{"compound": "scandium copper indium oxide ScCu2InO4", "space_group": "C2/m, monoclinic", "system": "biaxially strained by -1.5% in the (010) plane", "method": "LDA", "average volume per atom [Å³ per atom]": 12.7}
{"compound": "LaRu4P12", "space_group": "Im-3", "method": "GGA-PBEsol", "enthalpy of formation [eV/atom]": -0.78}
{"compound": "W2Si3C5", "space_group": "I-4m2, tetragonal", "system": "biaxially strained by -1% in the (001) plane", "method": "r2SCAN+rVV10", "remark": "doubtful: the average over energy may be far from the value at the Fermi level itself, and can even change the other way", "density of states within about 0.2 eV of the Fermi energy [states/eV per atom]": 0.324}
{"compound": "cobalt selenide CoSe", "space_group": "P6_3/mmc, hexagonal", "system": "at 8 GPa", "method": "r²SCAN", "density of states within about 0.2 eV of the Fermi energy [states/eV per atom]": 0.710, "⟨v_F⟩ [10⁵ m/s]": 3.074}
{"compound": "NbSnSe2Te2", "space_group": "P-6m2, hexagonal", "system": "at 3 GPa", "method": "PBE+D3(BJ)", "density of states within about 0.2 eV of the Fermi energy [states/eV per atom]": 0.508}
{"compound": "indium aluminum arsenide In2AlAs3", "space_group": "P3m1, trigonal", "method": "GW (G0W0 from PBE)", "calculated E_gap [eV]": 0.67}
{"compound": "AgGaSSe", "space_group": "Pc, monoclinic", "system": "P1 configuration, 50% heteroatomic pairs", "method": "PET-OMAD-S (machine-learned potential)", "K_0 [GPa]": 60}
{"compound": "strontium vanadium antimonide SrVSb2", "space_group": "I4/mmm, tetragonal", "system": "same cell size and shape as SrVBi2", "method": "GGA-PBE", "net magnetization [μB per atom]": 0.74}
{"compound": "ZrSi3O8", "space_group": "R3m", "system": "at 0.5 GPa", "method": "HSE06@PBE", "calculated minimum direct band gap [eV]": 6.142}
{"compound": "ordered NiGe0.25Si0.75", "space_group": "R3, rhombohedral", "method": "MACE-MPA-0 (machine-learned potential)", "modulus of rigidity (Hill average) [GPa]": 55.21, "Hill-averaged Young's modulus [GPa]": 149.8, "second-order elastic constant C11 [GPa]": 264.8, "second-order elastic constant C12 [GPa]": 131.6, "second-order elastic constant C13 [GPa]": 137.2, "second-order elastic constant C33 [GPa]": 230.0}
{"compound": "Na2GeO3", "space_group": "Cmc2_1, orthorhombic", "system": "biaxially strained by -1.5% in the (001) plane", "method": "GGA-PBEsol", "average electron effective mass [m₀]": 0.42}
{"compound": "Cd2Hg2STe3", "space_group": "Pm, monoclinic", "system": "biaxially strained by +1.2% in the (100) plane", "method": "PBE+D3(BJ)", "average volume per atom [Å³ per atom]": 32.6}